DFT results

* Si at the Σ3 (112)[1-10] symmetric tilt grain boundary in fcc Al, substituting for Al 2.1 Å from the boundary plane, one solute atom per 0.78 nm²: DFT-r2SCAN (remark: this method missed its lab check) impurity segregation energy with respect to the substitutional position in bulk Al (negative = attractive) -0.17 eV